DFT results

Task: estimate the rev-vdW-DF2 result for Nb₆WRh(100) surface (#139) (slab thickness = 11.4 Å) (remark: doubtful: it includes the strain energy of another functional's geometry).
Answer: surface energy 2.68 J m⁻²

Q: What does r²SCAN+D3(BJ)-ATM give for the (11-20) surface of In2Ga2PSb3 (P3m1) (6.5 Å film)?
A: The surface energy is 0.56 J m⁻².

Task: estimate the SevenNet-0 (machine-learned potential) result for WCr(001) surface (#129) (slab thickness = 6.0 Å).
Answer: surface energy 3.91 J m⁻²

Task: estimate the LDA result for MoRu₆Al₅(001) surface (#71) (slab thickness = 12.7 Å) (remark: doubtful: it includes the strain energy of another functional's geometry).
Answer: surface energy 2.68 J m⁻²

Task: estimate the LDA result for the (001) surface of CoAsTe (P213) (8.9 Å film) (remark: doubtful: it includes the strain energy of another functional's geometry).
Answer: surface energy 1.04 J m⁻²

Task: estimate the LDA (VWN) result for Ti₂Ge(001) surface (#139) (slab thickness = 21.4 Å) (remark: doubtful: it includes the strain energy of another functional's geometry).
Answer: surface energy 1.75 J m⁻²

Q: What does HISS give for Ti₂Se(001) surface (#12) (slab thickness = 9.1 Å) (remark: doubtful: it includes the strain energy of another functional's geometry)?
A: The surface energy is 0.78 J m⁻².

Task: estimate the r²SCAN+rVV10 result for the (11-20) surface of MgZn3Te4 (P3m1) (10.8 Å film) (remark: doubtful: it includes the strain energy of another functional's geometry).
Answer: surface energy 0.38 J m⁻²

Task: estimate the r2SCAN result for In₂Sn₇(10-11) surface (#162) (slab thickness = 8.5 Å).
Answer: surface energy 0.31 J m⁻²

Q: What does PBEsol give for Mg₅Pt₃(101) surface (#140) (slab thickness = 9.4 Å)?
A: The surface energy is 1.14 J m⁻².

Task: estimate the MACE-MPA-0 (machine-learned potential) result for CoTiRhSe₄(010) surface (#8) (slab thickness = 5.2 Å).
Answer: surface energy 0.52 J m⁻²

Task: estimate the r2SCAN result for Pu₂Pt(010) surface (#62) (slab thickness = 8.2 Å) (remark: doubtful: it includes the strain energy of another functional's geometry).
Answer: surface energy 0.86 J m⁻²